Computed values

We ran r²SCAN on As₄Hf₃Ni₂Rh₂ (Pm, no. 6) and found that its per-atom electron population of the occupied Hf(5d) states is 3.1, its mean energy of the filled hafnium 5d states measured from the Fermi level is -3.05 eV, its per-atom electron population of the occupied Ni(3d) states is 8.9, its mean energy of the filled nickel 3d states measured from the Fermi level is -2.18 eV, its per-atom electron population of the occupied Rh(4d) states is 8.3 and its mean energy of the filled rhodium 4d states measured from the Fermi level is -2.82 eV.
We ran r²SCAN on BGaLaNi₃ (P6/mmm, no. 191) and found that its imaginary dielectric function ε_2 (interband only) at 3 eV is 11 and its imaginary dielectric function ε_2 (interband only) at 5 eV is 9.4.
When Br₆CsGaZr (P3̄1c, no. 163) is calculated with r2SCAN+rVV10, the per-atom electron population of the occupied Br(4p) states is 5.4 and the centre of gravity of the occupied Br 4p states with respect to the top of the valence band is -2.33 eV.
When VRhIrZn (Pmm2) is calculated with r²SCAN, the DOS at the Fermi level (SOC included) is 0.48 per eV per atom and the atomisation energy per atom including spin-orbit effects is 4.91 eV atom⁻¹.
We ran r2SCAN+rVV10 on C₆H₉N₃O₅S (Cc, no. 9) and found that its E_f is -0.34 eV atom⁻¹.
When AgZnSb (Aem2) is calculated with r²SCAN, the imaginary dielectric function ε_2 (interband only) at 3 eV is 22 and the imaginary dielectric function ε_2 (interband only) at 5 eV is 6.2.
When Al₅Ni₂ (C2/c, no. 15) is calculated with r²SCAN, the shortest Ni–Al distance is 2.35 angstrom.
We ran r2SCAN+rVV10 on K₃Sr₂Te₆U (C2/m, no. 12) and found that its EFG tensor eigenvalue V_zz for Sr is 1.15 ×10²¹ V/m², its asymmetry parameter η of the Sr EFG tensor is 0.17, its absolute value of the nuclear quadrupole coupling constant of strontium is 8.48 MHz and its maximum strontium nuclear quadrupole resonance (NQR) frequency is 1.41 MHz.
We ran r²SCAN on MgRh2Zn3Si2 (P3m1) and found that its elastic tensor component C11 is 275 GPa, its elastic tensor component C12 is 147 GPa, its elastic tensor component C13 is 51.2 GPa, its elastic tensor component C33 is 207 GPa, its elastic tensor component C44 is 61.0 GPa and its elastic tensor component C14 is -5.0 GPa.
We ran r²SCAN on Cu₈Eu₃Sn₄ (P6₃mc, no. 186) and found that its partial DOS of Eu 5d states at E_F per eV and Eu atom is 0.51, its partial DOS of Eu 4f states at E_F per eV and Eu atom is 0.84, its partial DOS of Cu 3d states at E_F per eV and Cu atom is 0.097, its partial DOS of Sn 5s states at E_F per eV and Sn atom is 0.028 and its partial DOS of Sn 5p states at E_F per eV and Sn atom is 0.49.
We ran r²SCAN on AuCuMgPd (F4̄3m, no. 216) and found that its imaginary dielectric function ε_2 (interband only) at 0.5 eV is 39, its imaginary dielectric function ε_2 (interband only) at 0.75 eV is 9.3, its imaginary dielectric function ε_2 (interband only) at 1 eV is 4.2, its imaginary dielectric function ε_2 (interband only) at 1.25 eV is 2.8, its imaginary dielectric function ε_2 (interband only) at 1.5 eV is 2.7 and its imaginary dielectric function ε_2 (interband only) at 2 eV is 7.3.
When C8H6ClN3O (P-1) is calculated with r2SCAN+rVV10, the per-atom electron population of the occupied N(2p) states is 3.3, the centre of gravity of the occupied N 2p states with respect to the top of the valence band is -5.55 eV, the per-atom electron population of the occupied Cl(3p) states is 5.1 and the centre of gravity of the occupied Cl 3p states with respect to the top of the valence band is -3.56 eV.